DFT results

With r2SCAN+D3(BJ), we obtain for Cd3HgZn2Se6 [P3m1, no. 156] a directional harmonic mean hole mass ⟨1/m_h*⟩⁻¹ of 0.260 m_0.
With LDA, we obtain for AgAlSiS4 [I-4, no. 82] (-0.5% biaxial strain parallel to (001)) an average volume per atom of 20 Å3/atom.
With MS1, we obtain for SiGe3N4O2 [P1, no. 1] a mixing enthalpy with respect to Cmc21 Si2N2O and Cmc21 Ge2N2O of 2.041 meV atom⁻¹.
With PBEsol, we obtain for TaAl2 [P4/nmm, no. 129] an enthalpy of formation of 0.3 eV atom⁻¹.
With PET-MAD-S 1.6 (machine-learned potential), we obtain for CsKHgF6 [P3m1] an average volume per atom of 18 Å3/atom.
With r2SCAN, we obtain for CsAuSe2O8 [P-1] an average volume per atom of 17 Å3/atom.
Calculations on ZrMoC [P31m, no. 157] with MS1 (remark: doubtful: it includes the strain energy of another functional's geometry) yield an enthalpy of formation of -0.4 eV atom⁻¹.
Calculations on Nb8NiRu3 [C2/m] with PBEsol (remark: doubtful: it relaxed to a cell whose proportions differ from the given one's by over 8%) yield a polycrystalline longitudinal sound velocity of 5.400 km/s, a polycrystalline shear wave velocity of 2.095 km/s and a Debye characteristic temperature from elastic data of 280.4 K.
With HISS, we obtain for Zr2WIn [P4/mmm, no. 123] a min. optical phonon freq. at Γ (imag. as negative) of 117.8 cm^-1.
Calculations on TaRu5Si4 [P4/mmm, no. 123] with PET-MAD-S 1.6 (machine-learned potential) (remark: without LO-TO splitting) yield a highest-frequency Γ mode without LO–TO splitting of 433 cm^-1.
With r2SCAN+SOC, we obtain for BaZn [Pm-3m, no. 221] an average volume per atom of 34 Å3/atom.
With HSE06, we obtain for CdZnSi2P4 [I-4, no. 82] a theoretical min. direct gap of 2.151 eV.
With DD-r2SCANH+SOC, we obtain for HfSn2PtS8 [C2/m, no. 12] (+3% biaxial (100) strain at constant perpendicular cell length) a theoretical band gap E_g of 1.8 eV.
With LDA, we obtain for HfLuB4 [Pmmm] an average volume per atom of 10 Å3/atom.
With LDA, we obtain for Cu2In4SbAsTe4 [C222, no. 21] an enthalpy of formation of -0.2 eV atom⁻¹.
With LDA, we obtain for SrNi2Si2N [I4/mmm] (+1% uniaxial strain along [100]) a D(E) averaged from about 0.2 eV below to about 0.2 eV above E_F of 0.334 states/eV per atom, a strain energy E_s of 0.523 meV atom⁻¹ and a stress along the uniaxial loading direction (positive for tension) of 1.212 GPa.
Calculations on Ta2NbTiN4 [Pmm2] with r2SCAN yield a ρ(300 K) of 34 uOhm cm.
Calculations on Pb2TeCl2 [P-3m1] with PBEsol yield an average volume per atom of 30 Å3/atom.
Calculations on NaBeAs [P-6m2] with PBEsol (remark: doubtful; without LO-TO splitting) yield a highest-frequency Γ mode without LO–TO splitting of 589 cm^-1.
With PBEsol, we obtain for In5As3SO2 [Pmm2, no. 25] (remark: doubtful: the cell and its end members may not have kept one structure) a mixing enthalpy with respect to Pmm2 In5As3S3 and Pmm2 In5As3O3 of 25.91 meV atom⁻¹.
With HISS, we obtain for K2NiF2Br2 [C2/m] a min. optical phonon freq. at Γ (imag. as negative) of 68.20 cm^-1.
With PBEsol, we obtain for Na3Br2Cl [Cmcm] (remark: without LO-TO splitting) a highest-frequency Γ mode without LO–TO splitting of 226 cm^-1.
Calculations on AgCu4In [F-43m] with SevenNet-0 (machine-learned potential) yield a VRH shear modulus G of 27.46 GPa, a Young's modulus E in the Hill approximation of 76.39 GPa, a C11 of 146.2 GPa, a C12 of 102.0 GPa, a C44 of 31.72 GPa and a Voigt-Reuss-Hill Poisson ratio ν_VRH of 0.391.
With PET-MAD-S 1.6 (machine-learned potential), we obtain for MgY3N [Pm-3m, no. 221] a min. optical phonon freq. at Γ (imag. as negative) of 132.0 cm^-1.
Calculations on Zn4SeS3 [P-43m, no. 215] with PBEsol yield an enthalpy of formation of -0.8 eV atom⁻¹.
With PET-MAD-S 1.6 (machine-learned potential), we obtain for Cs3RbLi2P2 [Pm, no. 6] (remark: without LO-TO splitting) a highest-frequency Γ mode without LO–TO splitting of 517 cm^-1.
With r2SCAN, we obtain for WPt2Ni2 [C2/m, no. 12] an enthalpy of formation of -0.2 eV atom⁻¹.
Calculations on Sn2SiGe2 [Cm, no. 8] with r2SCAN yield an enthalpy of formation of 0.1 eV atom⁻¹.
Calculations on NbCo2Cu [Fm-3m, no. 225] (-1.5% biaxial strain parallel to (001)) with HSE06 yield an average volume per atom of 12 Å3/atom.
Calculations on In4NSb3 [P3m1, no. 156] with vdW-DF yield an average volume per atom of 33 Å3/atom.
With PET-MAD-S 1.6+D3(BJ) (machine-learned potential), we obtain for LiRhSe2 [R3m, no. 160] an enthalpy of formation of -0.8 eV atom⁻¹.
Calculations on dipotassium disulfide [Immm, no. 71] with HSE06 yield a theoretical min. direct gap of 2.914 eV.